Computed values

With r2SCAN + spin-orbit coupling, we obtain for monoclinic AgN₂HO₆ (C2/c, monoclinic) a SOC-induced valence-band spin splitting of 0.00 meV, an α (VB spin splitting) of 0.00 eV Å, a spin-splitting energy ΔE (CB) of 0.00 meV and a linear spin-splitting coefficient of the conduction band of 0.00 eV Å. With r²SCAN, we obtain for the 119Sn Mössbauer spectrum of cubic YPdAuSn (F4̄3m, cubic) a Sn Mössbauer shift δ (w.r.t. CaSnO₃ or SnO₂) of 1.72 mm/s and a QS(Sn) of 0.00 mm/s. With r2SCAN+rVV10, we obtain for K2CrHf2Se6 (C2/m) an energy above hull (E_hull) of 3 meV per atom, an energy of cohesion of 4.61 eV atom⁻¹, a crystal density of 5.40 g cm⁻³ and a formation enthalpy with spin-orbit coupling of -1.414 eV atom⁻¹. With r²SCAN, we obtain for cubic Y₇Mg (Fm3̄m, cubic) an ε″ (interband, 3 eV) of 8.6 and an ε″ (interband, 5 eV) of 2.8. With r²SCAN, we obtain for Ni13Ga2 (P-1) a ρ × λ (worst axis) of 11.0 ×10⁻¹⁶ Ω m² and a charge-current spin polarization P_j of 75 %. Calculations on hexagonal ordered Rb₂.₅K₀.₅Bi (P6̄m2, hexagonal) with r2SCAN+rVV10 yield a number of electrons in occupied 6p states per Bi atom of 4.7 and a Bi 6p-band center vs. VBM (occupied states) of -0.41 eV. With r²SCAN, we obtain for monoclinic Sr₂AgGe₂ (C2/m, monoclinic) a density of electronic states at ε_F of 0.41 per eV per atom. Calculations on orthorhombic Sr₂Pt₂Sn (Immm, orthorhombic) with r²SCAN yield a density of states at the Fermi energy including spin-orbit interaction of 0.53 per eV per atom.